DFT results

- polar o-phase (Pca21) HfO2 (111) film with 5 layers of metal ions and vacuum on both sides, polar axis [001], NH occupying surface O sites at a coverage of 2 per 45 Å² on each face: one-shot HSE06 on r2SCAN+rVV10 orbitals and geometries (remark: not checked against measurements; sensitive to the arrangement of H) ionisation potential shift relative to the clean slab (measured from the bulk valence band maximum, averaged over the two faces) -1.33 eV
- polar o-phase (Pca21) Hf0.5Zr0.5O2 (110) film with 8 layers of metal ions and vacuum on both sides, c-axis polarization, alternating hafnium and zirconium planes, NH3 uptake of 3 per 37 Å² per side: one-shot HSE06 on r2SCAN+rVV10 orbitals and geometries (remark: not checked against measurements; some molecules are loosely bound and turn easily; sensitive to the arrangement of H) ionisation potential shift relative to the clean slab (measured from the bulk valence band maximum, averaged over the two faces) -0.73 eV
- polar o-phase (Pca21) ZrO2 (111) film with 5 layers of metal ions and vacuum on both sides, polarized along c, with NH2⁻ and H⁺ bound to the positive and negative surfaces respectively, each at a coverage of 1 per 46 Å²: one-shot HSE06 on r2SCAN+rVV10 orbitals and geometries (remark: not checked against measurements; sensitive to the arrangement of H) ionisation potential shift relative to the clean slab (measured from the bulk valence band maximum, averaged over the two faces) -0.95 eV